Simulation summary

PBE0-D3(BJ) gives the gas-phase reaction Zr(vinyl)4 → Zr(vinyl)3 + vinyl a d(Zr-C) to the leaving ligand in the reactant of 2.192 Å, a Wiberg-Mayer bond order to the leaving group (total) of 0.84, a relaxed bond force constant k_relaxed for the bond that dissociates of 171 N/m, a q_Bader(leaving ligand) in the reactant of -0.56 e and an unrelaxed electronic dissociation energy of 376 kJ mol⁻¹.